With LDA, we obtain for TaVSn₂S₆TeSe (P3m1) (remark: doubtful: it includes the strain energy of another functional's geometry) an alloy formation enthalpy from the P3m1 parent compounds Ta₂Sn₂S₆TeSe and V₂Sn₂S₆TeSe of -14.20 meV atom⁻¹.